Simulation summary

formula & symmetry & method & remark & heat of formation [eV per atom] \\
\hline
trigonal K3Ta2BiO9 & #164 & BLYP & doubtful: it includes the strain energy of another functional's geometry & -2.22 \\